Computed values

non-crystalline InGaZnO4, In atom (neighbours O at 2.05, 2.14, 2.15 and 2.44 Å; H at 1.81 Å; nearest metal Zn at 3.11 Å; 1.81 Å from the defect) at an O vacancy holding one H (charge 0; as H on metal; the missing O was bonded to 2 In and 1 Zn; nearest metals In at 1.9 Å, In at 2.2 Å, Zn at 2.4 Å, Ga at 3.4 Å and Ga at 3.6 Å) / r²SCAN (remark: not checked against measurements; a learned potential made the glass; it may ionize in a larger cell; this method's Ga and In couplings were 30 to 70% too small in two measured radicals; the isotropic part lacks core polarization; this form is never the stable one in HSE06) / ¹¹⁵In isotropic hyperfine coupling constant: 1332 MHz / smallest-magnitude principal value of the ¹¹⁵In hyperfine tensor: 1296 MHz / ¹¹⁵In HFCC (intermediate-magnitude principal component): 1297 MHz / ¹¹⁵In hyperfine interaction along the principal axis of strongest coupling: 1403 MHz